First-principles data

We ran AFQMC on cohesion (with the RPA's size correction) on orthorhombic AlPO4 (space group #63) and found that its E_coh (AFQMC) is 5.86 eV per atom and its fraction of the cohesive energy due to electron correlation is 35 %. We ran AFQMC on cohesion (with the RPA's size correction) on α-LiGaO2 (space group R-3m) and found that its E_coh (AFQMC) is 4.77 eV per atom and its fraction of the cohesive energy due to electron correlation is 37 %.